Simulation summary

LaPu2B6C3 (R-3m); SOGGA (remark: not the ground state); magnetic moment per atom: 0.76 Bohr magnetons per atom
Al4AsP3 (Pm-3m); GFN1-xTB (tight binding); S-wave velocity of the polycrystalline material: 3.504 km s⁻¹; Debye temperature derived from elastic moduli: 453.6 K